crystal; space group; method; electron effective mass [m_e]
Ba2La2Cu2Ti2O11; P4/mmm, no. 123; r2SCAN; 0.99
Mg4SnS6; Cc, no. 9; r2SCAN; 0.45
C10H15NO3; P21; r²SCAN+rVV10; 6.00
Mg3Mn5O4(BO3)4; P1, no. 1; r²SCAN+U; 11.00
InSb2O4Cl; P4/mmm, no. 123; r2SCAN; 0.29
Fe15O16; P1, no. 1; r²SCAN+U; 7.80
rutile NiF2; -; r²SCAN+U; 2.50
GaRhF6; C2/m, no. 12; r²SCAN+rVV10; 3.40
BaAg2SiO4; I-42m, no. 121; r2SCAN; 0.37
SrFe4O8; P-1, no. 2; r²SCAN+U; 3.30
K2ZnGeBr6; R3, no. 146; r²SCAN+rVV10; 0.63
Mg2Ga2Se2S3; P-3m1, no. 164; r²SCAN+rVV10; 0.20
BaMnCl4; I4_1/amd, no. 141; r²SCAN+U+rVV10; 2.80
CsNdP4O12; P2_1/c, no. 14; r2SCAN; 0.65
Ga(OH)3; R-3, no. 148; r2SCAN; 0.39
Ba2InAsO; P21/m; r²SCAN+rVV10; 0.36